Computed values

HSE06 ΔSCF on r2SCAN geometries run on a-InGaZnO (In:Ga:Zn = 3:1:2), O atom (of those within 4 Å) whose 1s level changes most at an O vacancy (charge +2) (remark: not checked against measurements; a learned potential made the glass; some sites aren't minima in HSE06; some sites include a lasting rearrangement of the glass) finished: O 1s XPS BE shift variability between sites (1 SD, n = 29) = 0.39 eV
detailed balance with unit sticking on RPBE//rev-vdW-DF2 run on AlH(N(CH3)2)2 adsorbed on Al-terminated D023-ZrAl3(110) (remark: the same calculation in rev-vdW-DF2 missed its lab check on binding energies) finished: common logarithm of the desorption rate coefficient k_des in s⁻¹ at 200 °C = 1.8, common logarithm of the desorption rate coefficient k_des in s⁻¹ at 300 °C = 4.9, common logarithm of the desorption rate coefficient k_des in s⁻¹ at 400 °C = 7.0
RPBE//rev-vdW-DF2 run on H adatom on Cp-covered Rh(211) (1.7 Cp nm⁻²), surface cell area 1.78 nm² (remark: the same calculation in rev-vdW-DF2 missed its lab check on clean surfaces; the search may have missed a lower arrangement of the layer; the clean surface's cell may differ in width) finished: coverage-induced change in adsorption energy from the clean surface (positive if weaker) = -0.03 eV
GGA-PBEsol run on wurtzite Zn0.67Mg0.33O with scandium substituted on 12.5% of cation sites and a compensating cation-vacancy concentration of 6.25% of cation sites, σ = 0, monodomain, single SQS configuration, Zn23Mg16Sc6O48 (remark: not checked against measurements; functionals disagree widely) finished: piezoelectric stress constant e33 = 2.18 C/m2